bare Mo(110), reaction MoOCl4 → MoOCl3* + Cl* at a full inhibitor layer of butylphosphonic acid (bound by BuPO3H2 → PC4H10O3* + ½ H2; 5.9 per nm²), less one molecule per cell,, 1.54 nm² cell, gas at 10 Pa
functional: transition-state theory on rev-vdW-DF2//r2SCAN+rVV10
remark: not checked against measurements; each molecule is taken to wait as the bound ion; from a constrained structure, not a true saddle; the adsorbed precursor is ionized, so this holds only at about one per cell; the inhibitors move aside, over an unknown barrier; the reference layer relaxed to a lower form; the top may be a constrained point on the way into the layer; with estimated vibrations
Arrhenius activation energy E_a with the adsorbed state as initial state, T = 400 °C: 1.88 eV
common logarithm of the forward reaction rate coefficient (per second, from the adsorbed state) at 400 °C: -1.9
log10 of the forward rate per site in s⁻¹ at 400 °C, ignoring the reverse reaction: -1.9

gas-phase reaction Zr(CH2tBu)Cl3 → ZrCl3 + CH2tBu
functional: r2SCAN-D4//PBE0-D3(BJ)
remark: not checked against measurements
BDE_298: 264.8 kJ mol⁻¹

InGaZnO4 in the amorphous phase, Ga atom (bonded to 4 O; 2.82 Å from the defect) at interstitial H (charge +1; as a hydroxyl; nearest metals Ga at 2.4 Å, Ga at 2.7 Å, Zn at 2.7 Å, Ga at 2.8 Å and Ga at 3.2 Å)
functional: DFT (r2SCAN)
remark: such values missed their lab check; a learned potential made the glass; includes a lasting rearrangement of the glass
NQCC C_Q for Ga-71: 21.7 MHz
EFG tensor asymmetry: 0.60

isolated system of one neutral potassium atom and one neutral manganese atom, different orbitals for different spins, lowest state found
functional: scalar-relativistic MP2
remark: unlike r2SCAN's
net number of unpaired spins at a separation of 1.2 Å: 2
net number of unpaired spins at a separation of 1.3 Å: 2
net number of unpaired spins at a separation of 1.4 Å: 2
net number of unpaired spins at a separation of 1.6 Å: 2
net number of unpaired spins at a separation of 2.4 Å: 6
net number of unpaired spins at a separation of 2.6 Å: 6

gaseous GaEt, name: ethylgallium
functional: CCSD(T)//ωB97X-D3(BJ)
remark: not checked against measurements
adiabatic IE: 7.47 eV

reaction H2* + Cl* → HCl* + H* on Ir(111) precovered with 5.8 I per nm², 1.03 nm² of surface per periodic cell
functional: harmonic transition-state theory on r2SCAN+rVV10//rev-vdW-DF2
remark: the same calculation in rev-vdW-DF2 missed its lab check on clean surfaces' barriers; an adsorbed state may be short-lived; only a state on top of the layer, and a chemisorbed one may have been missed
common logarithm of the rate constant of the forward reaction in s⁻¹ per site, at 200 °C and unit coverages: 5.1
common logarithm of the rate constant of the forward reaction in s⁻¹ per site, at 300 °C and unit coverages: 6.0
common logarithm of the rate constant of the forward reaction in s⁻¹ per site, at 400 °C and unit coverages: 6.6

hcp Ru(0001) / B32 LiAl(110) junction, bottom-to-top order, 14:3 surface-cell match, maximum strain 2.2%, 4° twist between close-packed rows of successive crystals
functional: RPBE
remark: the same calculation in r2SCAN missed its lab check; an idealized interface; a lower structure may exist
work of adhesion between the lower Ru and the upper LiAl: 2.80 J m-2

α-quartz SiO2(0001) with 9.7 geminal silanols per nm², etch step (*O)SiF3 + H2(g) → *OH + SiHF3(g) (H2 breaking the last Si-O back bond; once the site has reacted with 1 HF), 1.44 nm² cell
functional: r2SCAN+rVV10
E_HOMO (slab, before reaction, vs. vacuum): -8.18 eV
lowest unoccupied level of the slab relative to the vacuum level before reaction: -1.92 eV
highest occupied energy level of the slab relative to vacuum after the reaction step and removal of any gaseous product: -8.14 eV
vacuum-aligned lowest unoccupied level of the product slab, free of gaseous products: -1.90 eV